| compound | system | theory | remark | net Bader charge of the niobium atom under attack [e] | AIM charge on the departing oxygen atom [e] | q_Bader(N of the molecule) [e] | q_Bader(transferred H) [e] |
|---|---|---|---|---|---|---|---|
| amorphous Nb2O5 | reaction Nb-O + NH3 → Nb-NH2 + H-O of one molecule with one Nb-O bond, at one 2 Å bond picked as typical, with the attacked Nb bonded to 6 O, and the leaving O to 2 Nb at an angle of 148° to the bond, at the transition state | r2SCAN+rVV10 | a learned potential made the glass; other bonds change too; the attacked bond doesn't fully break | 2.81 | -1.16 | -1.40 | 0.55 |